Calculated properties

Q: What does rev-vdW-DF2//r2SCAN+rVV10 give for the reaction N-H* + HfCl4 → N-HfCl3* + HCl (first ligand exchange) on β-Si<sub>3</sub>N<sub>4</sub>(0001) terminated with 6.0 NH<sub>2</sub> and 6.0 NH groups per nm² (1.50 nm² surface cell) (remark: not checked against measurements)?
A: The adsorption energy before reaction (negative if bound) is -1.13 eV.

Task: estimate the DFT-r2SCAN result for N-substituted ZnSe (F-43m, Se-site dopant fraction 6.25%, dopant concentration 1.4×10²¹ cm⁻³) (neutral dopants in a periodic supercell, undoped r2SCAN lattice parameters, without SOC) (remark: not checked against measurements).
Answer: p/N<sub>A</sub> 1

Q: What does HSE06 on r2SCAN geometries give for an O atom (neighbours Ga at 1.85 Å (which has 4 O), Ga at 1.86 Å (3 O), Ga at 1.89 Å (4 O); 2.87 Å from the defect) at an O vacancy holding one H (charge 0; as H on metal; the missing O was bonded to 3 Ga; nearest metals Ga at 1.6 Å, Ga at 1.7 Å, Ga at 2.3 Å, Ga at 3.3 Å and Ga at 3.4 Å) in amorphous Ga-Zn oxide (Ga:Zn = 5:1) (remark: not checked against measurements; a learned potential made the glass; this form is never the stable one in HSE06)?
A: The A<sub>iso</sub>(¹⁷O) is -49.0 MHz, the smallest-magnitude principal value of the ¹⁷O hyperfine tensor is -43.8 MHz, the intermediate-magnitude principal value of the ¹⁷O hyperfine tensor is -44.2 MHz and the largest-magnitude ¹⁷O A-tensor principal component is -59.0 MHz.

Q: What does DFT-HSE06 give for vanadium (V, which isn't a vacancy) on C's site in 4H-SiC [P63mc] (on the 2a site with 4 Si neighbours at a mean 1.89 Å)?
A: The r<sub>min</sub>(V–C), charge state q = 0 is 2.18 Å and the V dopant offset from the lattice site at q = 0 is 1.26 Å.

Q: What does rev-vdW-DF2 give for the band of the Ge-P stretch of PH2 bonded to Ge (one mode per cell) at the reacting site after the step PH3(g) → PH2* + H* (at the two atoms of one dimer (bare Ge and bare Ge)) on clean Ge(001)-2×1 (2.6 nm² cell) (remark: the product may have lower forms)?
A: The d<sub>avg</sub> of the bonds involved in the stretching mode is 2.367 Å.

Q: What does r2SCAN+rVV10 give for planar-constrained hexagonal h-AlN with 4.17% of the cations replaced by Zn and 4.17% by Sn (unstressed, disorder represented by a single Al<sub>44</sub>Zn<sub>2</sub>Sn<sub>2</sub>N<sub>48</sub> quasirandom cell)?
A: The effective coordination number (ECN) of Al is 4.6, the mean bond length at Al sites is 1.946 Å, the effective coordination number (ECN) of Zn is 4.6, the mean bond length at Zn sites is 2.070 Å, the effective coordination number (ECN) of Sn is 4.8 and the mean bond length at Sn sites is 2.068 Å.

Q: What does PBEsol on r2SCAN geometries give for the recoil ejection of Mo from the surface of clean Mo(100) surface after addition of 1.3 N/nm² (kick along the outward normal to Mo, 9 Mo-Mo and 1 Mo-N bonds to the surface, 0.60 Å below the highest atom, 0.79 nm² cell at 0 K) (remark: the same calculation in r2SCAN missed its lab check on differences between elements' cohesive energies)?
A: The energy to remove a neutral Mo atom to infinity without relaxation is 8.17 eV.

Task: estimate the PBE0-D3(BJ)//ωB97X-D3(BJ) result for the protolysis reaction CH<sub>3</sub>OH + SiH<sub>2</sub>(N(CH<sub>3</sub>)<sub>2</sub>)(OCH<sub>3</sub>) → H<sub>2</sub> + SiH(N(CH<sub>3</sub>)<sub>2</sub>)(OCH<sub>3</sub>)<sub>2</sub> in the gas phase.
Answer: ΔH<sub>r</sub>(T = 298 K) -101.7 kJ/mol

Q: What does PBEsol ΔSCF on r2SCAN+rVV10 geometries give for a Cl atom (bonded to Hf, and to Al of the surface; one of 3 alike) of intact adsorbed HfCl4 on clean (1-102)-oriented α-Al<sub>2</sub>O<sub>3</sub> surface (θ = 0.82 nm⁻²) (remark: not checked against measurements)?
A: The Cl 2p3/2 binding energy shift relative to Cl bonded to Hf in gas-phase HfCl<sub>4</sub> is -1.75 eV.

Q: What does r2SCAN (VASP) give for substitutional Mn solute on the In site at a coherent (111) twin boundary in InP [#216] (twinned by rotation, not reflection, net charge -1) (remark: not checked against measurements; a relaxation didn't converge; uncertain by about 0.005 eV from the potential step across the fault)?
A: The dopant segregation energy at the site closest to the fault plane, taken from the side of the polar fault with the lower dopant energy, negative values meaning segregation is favored is 0.005 eV and the dopant segregation energy at the most favorable site near the fault, taken from the side of the polar fault with the lower dopant energy, negative values meaning segregation is favored is -0.001 eV.

Task: estimate the one-shot HSE06 on r2SCAN+rVV10 orbitals and geometries result for free-standing SnO<sub>2</sub> in the rutile structure (P42/mnm, (110) slab, thickness = 4 cation layers) (2×1 cell of 43 Å² with 1 (O → 2 F) exchanges per face) (remark: not checked against measurements; the k-mesh can miss a band edge).
Answer: average bulk-based EA of the two surfaces 7.12 eV

Q: What does G0W0@ωB97X-D3(BJ)//ωB97X-D3(BJ) give for gaseous GeCl3(OPh) (name: trichloro(phenoxy)germane)?
A: The E<sub>B</sub> of occupied level 19 (numbered from the HOMO, degenerate levels grouped) is 18.6 eV.

Task: estimate the r2SCAN ΔSCF on HSE06 geometries result for an In atom (bonded to 5 O at 2.03 to 2.20 Å; 4.3 Å from the defect's centre; 1.4 Å into the amorphous InGaZnO4 from the interface) at an O vacancy with added H (charge +3; 0.3 Å into the amorphous InGaZnO4 from the interface) in a stack of amorphous InGaZnO<sub>4</sub> capped with amorphous SiO<sub>2</sub> (model no. 2) (remark: atoms' shifts narrowly missed their lab check; one small model of the interface; includes a wider rearrangement of the stack; atoms move off their sites; the passivant doesn't stay bonded at the defect).
Answer: In 3d core-level shift relative to the same atom in the defect-free structure 0.83 eV

Q: What does DFT-PBEsol give for cleavage fracture along a (110) sheet of H_i defects in Fe [#229] (Γ_H = 4.55 nm⁻² (1 per 4 primitive 2D cells), cell charge q = 0, cut between atomic planes spaced by 1.97 Å, post-cleavage state with H on the geometry-optimized surface)?
A: The H Bader charge is -0.34 e, the shortest H-Fe interatomic distance is 1.763 Å, the z(H) − z(topmost host atom) is 0.94 Å and the H site moment, m(H) is 0.02 μ_B.

Q: What does DFT-HSE06 give for a lutetium substitutional on hafnium paired with a tantalum substitutional on hafnium (LuHf–TaHf) in monoclinic HfO<sub>2</sub> (charge -1, spin 1/2, about C1 symmetry, nucleus: Hf with 7 O at 2.01 to 2.27 Å, 3.39 Å from the atom with the most spin) (remark: hardly checked against measurements for such a metal; the isotropic part lacks core polarization)?
A: The Hf-177 isotropic HFCC is 4.77 MHz and the ¹⁷⁷Hf anisotropic hyperfine parameter b (A∥ = a + 2b) is 0.59 MHz.

Task: estimate the LAK with a full core hole on r2SCAN geometries result for an O atom (neighbours Ga at 1.84 Å (which has 4 O), Ga at 1.88 Å (4 O), Ga at 1.98 Å (5 O), In at 2.53 Å (6 O); 2.4 Å from the defect) at an O vacancy (charge +2; the missing O was bonded to 1 In, 2 Ga and 1 Zn; nearest metals In at 2.1 Å, Zn at 2.3 Å, Ga at 2.4 Å, Ga at 2.4 Å and In at 2.8 Å) in amorphous In-Ga-Zn-O (In:Ga:Zn = 1:3:2) (remark: such values missed their lab check; a learned potential made the glass).
Answer: defect-induced shift of the same atom's O K-edge onset 0.41 eV and centre-of-gravity shift of the O K-edge absorption spectrum with respect to the same atom in the defect-free cell -0.53 eV